First-principles data

r2SCAN+rVV10//rev-vdW-DF2 gives dissociation of adsorbed CO into C and O adatoms on the Si-terminated CoSi2(111) surface (remark: the same calculation in rev-vdW-DF2 missed its lab check; the surface itself rearranges; a much lower path may exist) an activation barrier from the adsorbed reactant of 2.27 eV and an energy of the transition state relative to the gas-phase reactant of 0.52 eV.